According to B3LYP-D4/C-PCM, the NH3-promoted aqueous hydrolysis of the Si-Si bond of SiHF2-SiH3 (Si cluster model) (associative pathway, 3 additional explicit waters, etchant concentration 1 mol/L) (remark: this method missed its lab check) has a Gibbs energy rise at 25 °C (between the two points that set ωB97M-V's barrier) of 63.4 kJ/mol.
At the B3LYP-D4/C-PCM level, the rupture of the Si–N linkage upon H2PO4⁻ attack on Si(NHSiH3)F2–NHSiH3 (a molecular model of silicon nitride) in aqueous media (associative pathway, 3 additional explicit waters, etchant concentration 1 mol/L) (remark: this method missed its lab check; ωB97M-V's Si-N barriers are far below those from measured etch rates) shows a Gibbs energy rise at 25 °C (between the two points that set ωB97M-V's barrier) of 41.9 kJ/mol.
At the B3LYP-D4/C-PCM level, the aqueous cleavage of the Si-N bond of Si(NH2)3-N(SiH3)2 (a cluster model of silicon nitride) by H2O2 (keeping its O-O bond) (3 further explicit waters, etchant at 1 mol/L, associative path) (remark: this method missed its lab check; probably overstates the barrier, as another protonated group would leave first; rough, as its top isn't a saddle; ωB97M-V's Si-N barriers are far below those from measured etch rates) shows a Gibbs energy rise at 25 °C (between the two points that set ωB97M-V's barrier) of 83.1 kJ/mol.
At the B3LYP-D4/C-PCM level, water-induced Si–O bond scission in aqueous Si(OH)3-OSi(OH)3 (a molecular model of SiO2) (6 additional explicit water molecules, pure water, associative mechanism) (remark: this method missed its lab check) shows a Gibbs energy rise at 25 °C (between the two points that set ωB97M-V's barrier) of 93.7 kJ/mol.